amorphous InGaZnO4 of low density (4.75 g/cm³), O atom (neighbours Ga at 1.82 Å (which has 4 O), In at 2.14 Å (4 O), In at 2.15 Å (5 O); 2.72 Å from the defect) at an O vacancy (charge +1; the missing O was bonded to 1 In, 1 Ga and 1 Zn; nearest metals In at 1.7 Å, Zn at 1.9 Å, Ga at 2.7 Å, Zn at 2.9 Å and Zn at 3.6 Å)
functional: LAK on r²SCAN geometries
remark: not checked against measurements; a learned potential made the glass; this form is never the stable one in HSE06
¹⁷O isotropic hyperfine coupling constant: -95.0 MHz
smallest-magnitude principal value of the ¹⁷O hyperfine tensor: -85.0 MHz
¹⁷O hyperfine tensor eigenvalue of second-largest magnitude: -86.0 MHz
largest-magnitude principal value of the ¹⁷O hyperfine tensor: -115 MHz